We ran rev-vdW-DF2 on Ta substituting for Nb in NbMoSe4 (P-6m2) (1 in 4) and found that its unit-cell parameter a is 3.377 Å, its mean distance between the dopant and its 6 nearest neighbours is 2.586 Å and its lattice volume change on a per-atom basis is 0.036 %.
We ran r²SCAN on a neutral Ga antisite on the Sb site in GaSb (32-atom cell, Sb-rich) (remark: doubtful: it includes the strain energy of another functional's geometry) and found that its E_f is 1.54 eV.